crystal & space group & case & theory & remark & result \\
\hline
Ta$_{2}$Nb$_{2}$Mo$_{3}$Pt & #47 & - & DFT-LDA & doubtful: it includes the strain energy of another functional's geometry & E$_{form}$ -0.24 eV per atom \\
CaS2 & C2/c & - & GGA-PBEsol & - & polycrystalline transverse sound velocity 3.074 km s⁻¹; Debye temperature from elastic constants 367.9 K \\
Hf$_{3}$Si$_{5}$C$_{8}$ & #156 & - & PET-MAD-S 1.6 (machine-learned potential) & - & elastic stiffness c44 32.33 GPa; Poisson's ratio (Voigt–Reuss–Hill average) 0.319; polycrystalline longitudinal elastic wave velocity v$_{l}$ 6.504 km s⁻¹; polycrystalline transverse sound velocity 3.352 km s⁻¹; Debye temperature from elastic constants 482.9 K \\
Tl$_{3}$H$_{2}$F & #71 & at a pressure of 1.5 GPa & r²SCAN & - & density of states within about 0.2 eV of the Fermi energy 0.094 states/eV per atom \\
NbVN$_{2}$ & #156 & - & MS-PBEl & - & E$_{form}$ -0.68 eV per atom \\
ZrInZn2 & I-4m2 & - & GGA-PBEsol & - & mean atomic volume 18.2 Å³/atom \\
VC & #63 & lattice fixed to that of VB & GGA-PBEsol & without LO-TO splitting & highest Γ-point phonon frequency 508 cm⁻¹ \\
Fe2As2O7 & C2/m & on the lattice of Fe2P2O7 & r²SCAN & - & net spin moment 0.73 μ_B/atom \\
In2BiSbTe4 & P2/m & - & GGA-PBEsol & - & bulk modulus K 37 GPa \\
Ni$_{5}$Sb & #65 & - & LAK & - & density of states within about 0.4 eV of the Fermi energy 1.248 states/eV per atom \\
Ba3Hf2O7 & I4/mmm & +0.75% biaxial strain in the (100) plane & r²SCAN & - & E(ε) − E(0) 1.590 meV atom⁻¹; mean in-plane stress (negative in compression) 2.097 GPa \\
Ag2Cd2I3Cl3 & Cm & - & GGA-PBEsol & - & density ρ 5.285 g cm⁻³; mean nearest-neighbour distance 2.659 Å; unit-cell parameter a 17.55 Å; b-axis length 4.187 Å; unit-cell edge length c 8.042 Å; conventional unit cell angle β 99.51 degrees \\